[GGA-PBE] LaTiO2Se in P4/mmm, No. 123: density = 5.961 g/cm³, mean distance to the nearest neighbour = 2.296 Å, lattice constant a = 4.064 Å, lattice constant c = 5.023 Å, mean distance from the Se site to its 2 nearest neighbours = 2.511 Å
[GGA-PBE] ScInAl4N6 in Cm, No. 8: computed smallest direct gap = 2.978 eV